Calculations on Ba substituting for La in La2Ir2Cu (space group #12) (1/12 substitution) with vdW-DF2 (remark: doubtful: it includes the strain energy of another functional's geometry) yield a substitution energy of 1.00 eV.

Calculations on the (100) surface of ZrAu2 (space group I4/mmm) (7.1 Å film) with DFT-r2SCAN yield a work function of 4.07 eV.

With MACE-MPA-0 (machine-learned potential), we obtain for wurtzite BeSe a volume of 17.9 Å³/atom.

Calculations on the (110) surface of CoPt5Ni4 (space group P4/mmm) (5.7 Å film) with SevenNet-0 (machine-learned potential) yield a surface energy of 2.18 J/m2.

With r2SCAN+rVV10, we obtain for Pb substituting for Ti in Ti2WMoSe8 (space group #44) (1/4 substitution) (remark: doubtful: it includes the strain energy of another functional's geometry) a substitution energy of 4.84 eV.

With DFT-HSE06, we obtain for the (010) surface of Mg8Ag2In (space group Imm2) (14.2 Å film) a computed band gap of 0.00 eV.

With DFT-r2SCAN, we obtain for Pb substituting for As in PdAsO4 (space group #109) (1/6 substitution) a density of states within about 0.4 eV of the Fermi level of 0.286 states/eV per atom.

Calculations on Ti8Fe3CoIn4 (space group #1) with HSE03 yield a density of states within about 0.4 eV of the Fermi level of 0.600 states/eV per atom.

With DFT-HSE06, we obtain for a neutral Br vacancy in K4CdBr6 (space group #167) (44-atom supercell, elemental reference states) (remark: doubtful: it includes the strain energy of another functional's geometry) a formation energy of 3.23 eV.

With GFN1-xTB (tight binding), we obtain for a neutral Sn vacancy in Si4C3Sn (space group #160) (supercell size: 32 atoms) a density of states within about 0.4 eV of the Fermi level of 0.255 states/eV per atom.

Calculations on Cu2InGaSe2Te2(100) (space group #5) (d_slab = 11.8 Å) with PBEsol+D3 (remark: doubtful: it includes the strain energy of another functional's geometry) yield a surface energy of 0.82 J/m2.

Calculations on Ni3GeSi(11-20) (space group #187) (d_slab = 9.5 Å) with mBEEF yield a work function of 5.07 eV.

Calculations on Sc5Pd4Zn(101) (space group #123) (d_slab = 9.6 Å) with DFT-PBEsol yield a density of states within about 0.2 eV of the Fermi level of 0.845 states/eV per atom.

With MACE-MPA-0 (machine-learned potential), we obtain for Zn2Sn2GeO8 (space group #12) (remark: without LO-TO splitting) a highest zone-center phonon frequency of 649 cm-1.

Calculations on Mn substituting for Ta in B-Ta2O5 (space group C2/c) (1 in 8) with PBEsol+U yield a net spin moment of the cell of 2 μB and a largest spin moment on one atom of 2.384 μB.

Calculations on a (001)-cut slab of LuSn2 (thickness of about 8 Å, with substitution of the outermost Lu by Y) with HSE12s yield a work function of 3.85 eV.